{"compound": "KCmMo₂O₈", "space_group": "I4̄", "method": "r²SCAN shifted to the HSE06 gap", "photon energy at which the direct absorption coefficient reaches 1 μm⁻¹ [eV]": 4.94, "calculated energy difference ΔE (absorption onset minus band gap) [eV]": 0.21, "photon energy at which the direct absorption coefficient reaches 10 μm⁻¹ [eV]": 5.20, "direct absorption coefficient at 589 nm [per μm]": 0.00, "theoretical maximum power conversion efficiency of a 0.5 μm thick solar cell from direct absorption [%]": 0.0}
{"compound": "C3H6N8", "space_group": "P-1", "method": "r²SCAN+rVV10 shifted to the HSE06 gap", "photon energy at which the direct absorption coefficient reaches 1 μm⁻¹ [eV]": 5.31, "calculated energy difference ΔE (absorption onset minus band gap) [eV]": 0.04, "photon energy at which the direct absorption coefficient reaches 10 μm⁻¹ [eV]": 5.36, "direct absorption coefficient at 589 nm [per μm]": 0.00, "theoretical maximum power conversion efficiency of a 0.5 μm thick solar cell from direct absorption [%]": 0.0}
{"compound": "FNbO₂", "space_group": "Ima2", "method": "r²SCAN shifted to the HSE06 gap", "photon energy at which the direct absorption coefficient reaches 1 μm⁻¹ [eV]": 4.08, "calculated energy difference ΔE (absorption onset minus band gap) [eV]": 0.34, "photon energy at which the direct absorption coefficient reaches 10 μm⁻¹ [eV]": 4.29, "direct absorption coefficient at 589 nm [per μm]": 0.00, "theoretical maximum power conversion efficiency of a 0.5 μm thick solar cell from direct absorption [%]": 0.1}
{"compound": "C₂₀H₂₄CdCl₂N₈", "space_group": "P1̄", "method": "r²SCAN+rVV10 shifted to the HSE06 gap", "photon energy at which the direct absorption coefficient reaches 1 μm⁻¹ [eV]": 3.78, "calculated energy difference ΔE (absorption onset minus band gap) [eV]": 0.01, "photon energy at which the direct absorption coefficient reaches 10 μm⁻¹ [eV]": 3.95, "direct absorption coefficient at 589 nm [per μm]": 0.00, "theoretical maximum power conversion efficiency of a 0.5 μm thick solar cell from direct absorption [%]": 0.3}
{"compound": "CsSnS3", "space_group": "P-1", "method": "r²SCAN+rVV10 shifted to the HSE06 gap", "photon energy at which the direct absorption coefficient reaches 1 μm⁻¹ [eV]": 2.93, "calculated energy difference ΔE (absorption onset minus band gap) [eV]": 0.21, "photon energy at which the direct absorption coefficient reaches 10 μm⁻¹ [eV]": 3.53, "direct absorption coefficient at 589 nm [per μm]": 0.00, "theoretical maximum power conversion efficiency of a 0.5 μm thick solar cell from direct absorption [%]": 4.7}
{"compound": "GdKO₈S₂", "space_group": "P1̄", "method": "r²SCAN shifted to the HSE06 gap", "photon energy at which the direct absorption coefficient reaches 1 μm⁻¹ [eV]": 7.46, "calculated energy difference ΔE (absorption onset minus band gap) [eV]": 0.08, "photon energy at which the direct absorption coefficient reaches 10 μm⁻¹ [eV]": 9.31, "direct absorption coefficient at 589 nm [per μm]": 0.00, "theoretical maximum power conversion efficiency of a 0.5 μm thick solar cell from direct absorption [%]": 0.0}
{"compound": "LaNO₄", "space_group": "Pcca", "method": "r²SCAN+rVV10 shifted to the HSE06 gap", "photon energy at which the direct absorption coefficient reaches 1 μm⁻¹ [eV]": 4.72, "calculated energy difference ΔE (absorption onset minus band gap) [eV]": 0.11, "photon energy at which the direct absorption coefficient reaches 10 μm⁻¹ [eV]": 5.16, "direct absorption coefficient at 589 nm [per μm]": 0.00, "theoretical maximum power conversion efficiency of a 0.5 μm thick solar cell from direct absorption [%]": 0.0}
{"compound": "BaTiO3", "space_group": "P-3m1", "method": "r²SCAN shifted to the HSE06 gap", "photon energy at which the direct absorption coefficient reaches 1 μm⁻¹ [eV]": 3.53, "calculated energy difference ΔE (absorption onset minus band gap) [eV]": 0.32, "photon energy at which the direct absorption coefficient reaches 10 μm⁻¹ [eV]": 3.98, "direct absorption coefficient at 589 nm [per μm]": 0.00, "theoretical maximum power conversion efficiency of a 0.5 μm thick solar cell from direct absorption [%]": 1.5}
{"compound": "francium thorium fluoride (Fr₂ThF₆)", "space_group": "Immm", "method": "r²SCAN shifted to the HSE06 gap with spin–orbit coupling", "photon energy at which the direct absorption coefficient reaches 1 μm⁻¹ [eV]": 8.21, "calculated energy difference ΔE (absorption onset minus band gap) [eV]": 0.48, "photon energy at which the direct absorption coefficient reaches 10 μm⁻¹ [eV]": 8.79, "direct absorption coefficient at 589 nm [per μm]": 0.00, "theoretical maximum power conversion efficiency of a 0.5 μm thick solar cell from direct absorption [%]": 0.0}
{"compound": "GeK₂S₄Zn", "space_group": "I4̄", "method": "r²SCAN+rVV10 shifted to the HSE06 gap", "photon energy at which the direct absorption coefficient reaches 1 μm⁻¹ [eV]": 3.71, "calculated energy difference ΔE (absorption onset minus band gap) [eV]": 0.08, "photon energy at which the direct absorption coefficient reaches 10 μm⁻¹ [eV]": 4.24, "direct absorption coefficient at 589 nm [per μm]": 0.00, "theoretical maximum power conversion efficiency of a 0.5 μm thick solar cell from direct absorption [%]": 0.5}
{"compound": "rubidium lithium actinium sulfide (RbLiAc₂S₄)", "space_group": "Cmcm", "method": "r²SCAN+rVV10 shifted to the HSE06 gap", "photon energy at which the direct absorption coefficient reaches 1 μm⁻¹ [eV]": 3.54, "calculated energy difference ΔE (absorption onset minus band gap) [eV]": 0.47, "photon energy at which the direct absorption coefficient reaches 10 μm⁻¹ [eV]": 4.31, "direct absorption coefficient at 589 nm [per μm]": 0.00, "theoretical maximum power conversion efficiency of a 0.5 μm thick solar cell from direct absorption [%]": 1.2}
{"compound": "BrClOSr₂", "space_group": "C2/m", "method": "r²SCAN+rVV10 shifted to the HSE06 gap", "photon energy at which the direct absorption coefficient reaches 1 μm⁻¹ [eV]": 5.05, "calculated energy difference ΔE (absorption onset minus band gap) [eV]": 0.20, "photon energy at which the direct absorption coefficient reaches 10 μm⁻¹ [eV]": 6.10, "direct absorption coefficient at 589 nm [per μm]": 0.00, "theoretical maximum power conversion efficiency of a 0.5 μm thick solar cell from direct absorption [%]": 0.0}